Simulation summary

HSE06 on r2SCAN geometries predicts that an O atom (bonded to 2 In, 1 Ga and 1 Zn; to 1 Ga and 2 Zn without the defect; 2.58 Å from the defect) at interstitial H (charge -1; as H on metal; nearest metals Ga at 1.7 Å, Zn at 1.8 Å, Zn at 2.1 Å, Zn at 3.3 Å and Ga at 3.7 Å) in amorphous InGaZnO4 of low density (5.53 g/cm³) (remark: such values missed their lab check; a learned potential made the glass; usually not the lowest form at this charge; includes a lasting rearrangement of the glass) has a ¹⁷O quadrupolar coupling constant C_Q of 4.30 MHz.